{"formula": "single Cs atom on suspended single-layer 1H-NbS₂ with one V_S in the top face", "xc": "r²SCAN+rVV10 on rev-vdW-DF2 geometries", "remark": "this method missed its lab check; noisy, as this method makes the sheet falsely magnetic", "penetration transition-state energy vs. free atom [eV]": 4.40, "energy difference between the penetration transition state and an adatom on the pristine sheet, positive if the transition state is higher [eV]": 8.27}